InGa4P2Sb3 (R3m), at 2 GPa by DFT-LDA => cell volume per atom 25.1 A^3/atom
Sr2In (I4/mmm) by rev-vdW-DF2 (remark: without LO-TO splitting) => highest Γ-point phonon frequency 108 cm-1
rutile tin dioxide by PBEsol on HSE06 bands+SOC => spherically averaged electron mobility μn (300 K) 378.2 cm²/(V s), μe in the basal plane at 300 K 324.6 cm²/(V s), μe along c at 300 K 485.3 cm²/(V s), longitudinal electron mobility (parallel to stress, 300 K) 485.3 cm²/(V s), μn (⊥ stress, avg., 300 K) 324.6 cm²/(V s); vs experiment: electron mobility = 260 cm²/(V s) (single crystal, undoped), electron mobility = 240 cm²/(V s) (rutile, single crystal, 300 K, Hall mobility), electron mobility = 255 cm²/(V s) (cassiterite, lattice mobility)
trigonal HfZrPtTe₆ (P3m1, No. 156) by r2SCAN+D3(BJ) (remark: without LO-TO splitting) => highest Γ-point phonon frequency 225 cm-1
rhombohedral NaAcSeTe (R3m, No. 160) by HSE => theoretical min. direct gap 3.242 eV
trigonal ScInAl₂O₆ (P-3m1, No. 164), 8 GPa by DFT-LDA => theoretical electronic band gap 3.21 eV
rhombohedral KZn₂BSe₃Cl₂ (R32, No. 155) by r²SCAN => crystallographic density Dx 3.401 g/cm³, nearest-neighbor distance averaged over all atoms 2.247 Å, cell parameter a 6.360 Å, lattice parameter c 20.42 Å, mean first-shell distance at the Se site 1.939 Å
trigonal TaReS₂Se₂ (P3m1, No. 156) by rVV10 => ΔHf -0.58 eV per atom